DFT results

DFT-PBE predicts that tetragonal LaLuAl$_{2}$O$_{6}$ (I$\bar{4}$2m, tetragonal) (remark: doubtful: it includes the strain energy of another functional's geometry) has a ΔH$_{f}$ of -3.19 eV/atom. DFT-PBE gives trigonal InAl$_{3}$N$_{4}$ (P3m1, trigonal) a ΔH$_{f}$ of -0.91 eV/atom. MACE-MPA-0 (machine-learned potential) gives HfZrGe2 (Pmmn) (remark: doubtful) a ΔH$_{f}$ of -0.53 eV/atom. DFT-PBEsol gives MgGeO$_{3}$ ilmenite a ΔH$_{f}$ of -2.27 eV/atom. Measurements on MgGeO3 (phase not stated) find a formation enthalpy of -1208.3 kJ/mol (298 K). r2SCAN+rVV10 predicts that tetragonal KSb$_{2}$NbO$_{6}$ (P4mm, tetragonal) (remark: doubtful: it includes the strain energy of another functional's geometry) has a ΔH$_{f}$ of -1.81 eV/atom. DFT-PBE predicts that orthorhombic Fe$_{3}$Pt$_{3}$Pd$_{2}$Ni$_{4}$ (Pmm2, orthorhombic) has a ΔH$_{f}$ of -0.12 eV/atom. DFT-PBEsol predicts that AuIn5Se8 (F-43m) has a ΔH$_{f}$ of -0.44 eV/atom. MACE-MPA-0 (machine-learned potential) gives monoclinic Hf$_{2}$Ti$_{2}$NbN$_{5}$ (Cm, monoclinic) a ΔH$_{f}$ of -1.63 eV/atom. DFT (r2SCAN) gives orthorhombic Mo$_{2}$RuN$_{3}$ (Cmc2$_{1}$, orthorhombic) a ΔH$_{f}$ of -0.20 eV/atom. DFT-PBEsol gives InGa2P2As (P3m1) a ΔH$_{f}$ of -0.26 eV/atom. DFT-PBEsol gives monoclinic CrTiCO (Cm, monoclinic) a ΔH$_{f}$ of -1.33 eV/atom. SevenNet-0 (machine-learned potential) gives Pt2Ni3Ge2Si3 (P3m1) a ΔH$_{f}$ of -0.22 eV/atom.